First-principles data

Q: What does PBEsol give for ScSb2S4Br (space group C2/m) (remark: doubtful: it relaxed to a cell whose proportions differ from the given one's by over 8%; without LO-TO splitting)?
A: The highest-frequency Γ mode without LO–TO splitting is 301 1/cm.

Q: What does PBEsol give for MnGe (space group P6/mmm) (on the lattice of MnSn)?
A: The min. optical phonon freq. at Γ (imag. as negative) is 105.9 1/cm.

Task: estimate the BEEF-vdW result for MoRu3Al2 (space group Cmmm).
Answer: mean atomic volume 14 Å3/atom

Q: What does PET-OMAD-S (machine-learned potential) give for Pt6SiGe3 (space group C2/m) (ε_[100] = +0.8%, uniaxial)?
A: The total energy per atom referenced to zero strain is 0.385 meV per atom and the uniaxial tensile stress (negative in compression) is 0.990 GPa.